Simulation summary

## a bilayer of GaSe-type Ga2SeTe (Te-Ga-Ga-Se from the bottom) on GaSe-type Ga2SeTe (Se-Ga-Ga-Te from the bottom) in AbbA AbbA stacking, sites lettered from the bottom, anions in capitals
DFT-LDA results
remark: not checked against measurements
ΔE vs. AbbA BccB stacking: 72.58 meV per unit cell
interlayer gap Δz between the interfacial atomic planes: 4.155 angstrom

## Al substituting for Si near the Si3N4/Al0.25Ga0.75N interfaces on both polar faces, 2.6 Å into the amorphous Si3N4 from interface 1, the metal face, (0001), of Al0.25Ga0.75N against Si3N4, at a site bonded to 4 N
HSE06 hybrid DFT results
remark: one site in one model; a metastable level; the glass itself may hold the carrier; the defect moves or rebonds away from this site; this method missed its lab check
vertical CTL from q = 0 to q = -1 with respect to the Al0.25Ga0.75N VBM: 1.89 eV
lattice relaxation energy following the vertical 0 → -1 transition: 0.94 eV
configuration coordinate displacement ΔQ for the 0/-1 transition: 1.7 amu^½ Å

## aluminium nitride, B_Al-Sc_Al associate, in its lowest form at each charge
HSE06 hybrid DFT results
remark: not checked against measurements
relaxation volume ΔV_rel of the +1 charge state, Fermi energy at the valence band edge: 2.6 Å³
relaxation volume (charge state +1, electron reservoir at the CBM): 9.6 Å³
∂E^f/∂ε_biax, (001) plane, tensile ε > 0, q = +1, EF = VBM: -11 meV/%
strain derivative of the defect formation energy for uniaxial stress along [100] (tensile strain positive), charge state +1, EF at the VBM, minimum over defect orientations: -39 meV/%
maximum strain derivative of the defect formation energy over orientations, uniaxial tension along [100], charge state +1, Fermi level at the VBM: 67 meV/%

## amorphous In-Ga-O with In:Ga = 1:5, O atom (bonded to 1 In and 2 Ga at 1.85 to 2.20 Å), defect-free, quenched sample 7
r2SCAN meta-GGA results
remark: such values missed their lab check; a learned potential made the glass
¹⁷O QCC (C_Q): 4.56 MHz
asymmetry parameter of the nuclear quadrupole interaction: 0.74

## the aqueous cleavage of the Si-O bond of Si(OSiH3)F2-OSiH3 (a cluster model of SiO2) by F⁻, 2 further explicit waters, etchant at 1 mol/L, associative path
ωB97M-V/C-PCM//B3LYP-D4 results
remark: this method missed its lab check; in ωB97M-V/SMD it lies below a neighboring minimum, so is no barrier from that side
ΔG‡ of TS4 (Si–O bond scission) measured from the separated reactants at 25 °C: 17.4 kJ/mol

## aqueous conversion of [Hg(CH2N5)2(H2O)3] (square pyramidal, singlet, ligand bound by 2 ring N) to [Hg(CH2N5)2(H2O)2] (seesaw, singlet, ligand bound by 2 ring N), balanced by liquid water; ligand, in any protonation state: 5-aminotetrazolate
ωB97M-V/SMD//B3LYP-D4 with 12 explicit outer waters and a learned potential's vibrations results
remark: not checked against measurements; unsure by about 10 kJ/mol
ΔG°(25 °C): 1.0 kJ/mol

## the reaction CH4* → CH3* + H* on Si-terminated CoSi2(111) precovered with 5.4 CH3 per nm², 1.12 nm² cell
harmonic transition-state theory on optB88-vdW//rev-vdW-DF2 results
remark: the same calculation in rev-vdW-DF2 missed its lab check on clean surfaces' barriers; the surface itself rearranges; the layer rearranges into a lower form than its reference
common logarithm of the rate constant of the back reaction in s⁻¹ per site, at 300 °C and unit coverages: -4.2

## O/W(110) with 14.2 O per nm² added to the bare surface, one impact of a neutral 25 eV Ar atom, incident along the normal, aimed at a point 0.1 Å from the highest W atom, on a line that passes 1.59 Å from O 1.2 Å above the top and 1.61 Å from O 1.2 Å above the top, slab at 0 K, at the moment of the greatest force on the projectile
RPBE on r2SCAN geometries results
remark: not checked against measurements; one trajectory, not a mean
E_pot relative to the resting slab plus the isolated projectile: 20.15 eV

## cubic Y2O3 (space group Ia-3), Ni on Y's site, on the Y site with 6 O neighbours at a mean 2.28 Å, net spin 2 μB at charge -1 and 1 μB at charge -2, in a metastable form at charge -2
HISS results
remark: a lower electronic state was found; such values missed their lab check
E(q = -1, Req of q = -2) − E(q = -1, Req of q = -1): 1.96 eV
E(q = -2, Req of q = -1) − E(q = -2, Req of q = -2): 1.84 eV

## 3C-SiC (space group F-43m), Co on Si's site, net spin 1 μB at charge 0 and 2 μB at charge -1, in a metastable form at charge -1
HSE06 hybrid DFT results
remark: such energies were too low in their lab check
vertical transition energy for radiative electron capture, initial charge state 0: 0.49 eV
E_opt (vertical), electron photoionization to the conduction band from charge -1: 1.16 eV
classical (Franck-Condon) emission energy for radiative hole capture at charge -1: 1.06 eV
Franck-Condon photoionization energy for hole release from charge 0: 1.73 eV

## clean, distorted cubic TaN(100) surface, Al atom (bonded to 2 C and Cl, and to N of the surface) of intact adsorbed AlMe2Cl, coverage 0.65 per nm²
r2SCAN on r2SCAN+rVV10 geometries results
remark: the thin slab distorts; the surface is metastable, as it has a lower form
Al Bader charge (ground state): 2.33 e
Al Bader charge (core-hole state, incl. hole charge): 2.41 e
Bader electrons gained by the adsorbate upon core-hole creation (overestimates the charge transfer): 0.49

## hydrogen-terminated Ge(111) surface, reaction GeH3SiH3(g) + H* → SiH3* + GeH4(g) (exchange with a surface group; the two bonds swap partners) at a surface Ge atom, 1.25 nm² cell
RPBE//r2SCAN+rVV10 results
remark: not checked against measurements
E_ads before reaction (negative = bound): 0.17 eV
ΔE_rxn from the separated reactants to the separated products: -0.06 eV
ΔE_rxn from the separated reactants to the adsorbed products, prior to desorption: 0.05 eV
E_des (product): -0.11 eV